At the HSEsol level, BiF12Na2O3TaTi2 (Cc, #9) shows a theoretical band gap Eg of 5.29 eV.
At the TASK level, AsGa7N8 (Cmc21, #36) shows a theoretical band gap Eg of 2.48 eV.
According to HSE06 hybrid DFT, lanthanum aluminum oxide (La4Al2O9) (P21/c, #14) has a theoretical band gap Eg of 5.75 eV.
According to r2SCAN meta-GGA, LiN4TiVZn (Pc, #7) has a theoretical band gap Eg of 1.14 eV.
At the DD-RSH-CAM with spin-orbit coupling level, strontium amide (P21/c, #14) shows a theoretical band gap Eg of 5.92 eV.
At the rev-vdW-DF2 level, BiSbC3H6Te2Cl2 (Pm, #6) shows a theoretical band gap Eg of 1.01 eV.
According to HSE06 hybrid DFT, sodium palladium scandium oxide (Na6PdSc2O7) (P-1, #2) has a theoretical band gap Eg of 3.67 eV.
At the rev-vdW-DF2 level, SrWON2 (Amm2) shows a theoretical band gap Eg of 0.55 eV.